DFT results

Compound	Space group	System	Theory	Remark	Result
ordered Ga0.875Al0.125As	#216	Ca_Al, atomically ordered alloy	HSE	spin-orbit coupling matters here, and is left out; may be too deep; not checked against measurements	charge-state transition level (-/0) referenced to the VBM 0.28 eV; charge-state transition level (-/0) under the CBM 1.20 eV
MgO	-	V_Mg, net spin moment: 1 μB for charge -1, 0 μB for charge -2	r²SCAN	less sure for a partly filled level; this method missed its lab check	charge-state transition level (2-/-) referenced to the VBM 0.65 eV; charge-state transition level (2-/-) under the CBM 5.04 eV